Computed values

At the phonons at Γ and the response to a field (r2SCAN+rVV10) level, Bi3ScS6 (P21/m) (temperature: 900, bands: hse06, carriers: holes, doping: 19) shows a zero-frequency dielectric constant ε(0) given to AMSET of 55.4 and an effective polar optical phonon energy ħω_po of 27 meV. At the phonons at Γ and the response to a field (r2SCAN+rVV10) level, ZnInAsTe (R3m) (temperature: 600, carriers: holes, doping: 19) shows a zero-frequency dielectric constant ε(0) given to AMSET of 12.9 and an effective polar optical phonon energy ħω_po of 25 meV.